First-principles data

Within r²SCAN, the (0001) face of NiAs-type CrSe (half a plane of Se termination above Cr) is found to have a site-projected magnetic moment of the outermost Cr atoms of 3.56 μ_B.
Within r2SCAN+rVV10, the (010) face of C6H12ClCuNO5 [Cc] (H termination above Cl, O, CuCH2, H, OH, N, O, C, C and C2H2) is found to have a site-projected magnetic moment of the outermost Cu atoms of 0.65 μ_B.
The (010) face of Ag2CrTe4 [Imma] (half a plane of Ag termination above Te) was studied in r2SCAN+rVV10, where its site-projected magnetic moment of the outermost Cr atoms equals 3.09 μ_B.
Within r²SCAN, the (110) surface of Fe3Al [Fm-3m] (ending in Fe3Al over Fe3Al) is found to have a site-projected magnetic moment of the outermost Fe atoms of 2.87 μ_B.
Within r²SCAN, the (001) surface of FeCo3Ga4 [P4/mmm] (ending in half a plane of Fe over Ga) is found to have a site-projected magnetic moment of the outermost Fe atoms of 2.92 μ_B and a site-projected magnetic moment of the outermost Co atoms of 0.89 μ_B.
The (001) face of Eu2PdH4 [Pnma] (Eu termination above 2 H) was studied in r²SCAN, where its site-projected magnetic moment of the outermost Eu atoms equals 6.75 μ_B.
The (111) face of PuIn3 [Pm-3m] (PuIn3 termination above PuIn3) was studied in r²SCAN, where its site-projected magnetic moment of the outermost Pu atoms equals 5.36 μ_B.
The (100) face of Y2Cu2O5 [Pnma] (CuO2 termination above CuO2 and Y4O2) was studied in r²SCAN, where its site-projected magnetic moment of the outermost Cu atoms equals 0.47 μ_B.